Calculated properties

r²SCAN on HSE06 geometries run on cubic Y2O3 (Ia-3), interstitial H atom (H_i), charge 0, spin 1/2, about C3 symmetry, nucleus: Y with 6 O at 2.27 to 2.29 Å, 4.38 Å from the atom with the most spin, mean of 3 alike (remark: this charge is never the stable one; the isotropic part lacks core polarization) finished: isotropic ⁸⁹Y hyperfine coupling a = -3.45 MHz, axial ⁸⁹Y hyperfine coupling b (A∥ = a + 2b) = -0.51 MHz